Simulation summary

| crystal | space group | functional | remark | total magnetic moment per atom [μB/atom] |
|---|---|---|---|---|
| triclinic Ac2Ge2O7 | No. 2 | r2SCAN | - | 0.00 |
| rhombohedral AuSbTe3 | No. 160 | r2SCAN+D4 | - | 0.00 |
| hexagonal BeTi2B3 | No. 191 | r2SCAN | - | 0.00 |
| orthorhombic PaTe5 | No. 63 | r2SCAN+rVV10 | the magnetic order is undecided | 0.00 |
| tetragonal ordered PaGe0.5Si2.5 | No. 123 | r2SCAN | - | 0.00 |
| orthorhombic ordered SnAs1.5P0.5 | No. 55 | HSE06 | - | 0.00 |
| monoclinic DyBO3 | No. 15 | r2SCAN | 4f moments left out | 0.00 |
| tetragonal InCd | No. 109 | r2SCAN | - | 0.00 |
| ScNb3O6 | R-3 | r2SCANh | - | 0.00 |
| NaO2 | C2/c | HSE06+D3 | - | 0.00 |
| trigonal ordered In0.5Ga0.5HfNCl | No. 147 | r2SCAN | - | 0.00 |
| monoclinic Rb3HgO5P | No. 8 | r2SCAN | - | 0.00 |
| monoclinic TaHf2Sc7N10 | No. 10 | r2SCAN | - | 0.00 |
| orthorhombic NiHo2B10 | No. 55 | r2SCAN | 4f moments left out | 0.00 |
| monoclinic PdFeNaO4 | No. 10 | r2SCAN+U | - | 0.00 |
| hexagonal SiO2 | No. 169 | r2SCAN | - | 0.00 |
| orthorhombic Ag2SiS3 | No. 36 | r2SCAN | - | 0.00 |
| orthorhombic BiCaO2Cl | No. 62 | HSE06+D3 | - | 0.00 |
| orthorhombic Ga2ZnGeN4 | No. 31 | HSE06 | - | 0.00 |
| orthorhombic NbTaSrO4 | No. 26 | r2SCAN | - | 0.00 |
| triclinic NbCrO4 | No. 2 | HSEsol | - | 0.00 |
| orthorhombic PHF4 | No. 57 | r2SCAN+rVV10 | - | 0.00 |
| monoclinic MgNa2SiS4 | No. 15 | r2SCAN+rVV10 | - | 0.00 |
| Sr3CaSc3In4GaO16 | Pm | r2SCAN | - | 0.00 |
| orthorhombic ZnGeN2 | No. 29 | r2SCAN | - | 0.00 |
| tetragonal SnTe3 | No. 123 | r2SCAN+rVV10 | - | 0.00 |
| orthorhombic CuTl2BrCl2 | No. 65 | r2SCAN | - | 0.00 |
| cubic ZnNi2Nb | No. 225 | revTPSS | - | 0.00 |
| Hf2BeB | Amm2 | r2SCAN | the magnetic order is undecided | 0.08 |
| Fe2CoAl | Immm | r2SCAN | - | 1.61 |
| orthorhombic MnDyB4 | No. 55 | r2SCAN | 4f moments left out | 0.00 |
| orthorhombic InFeO3 | No. 62 | r2SCAN+U | - | 0.00 |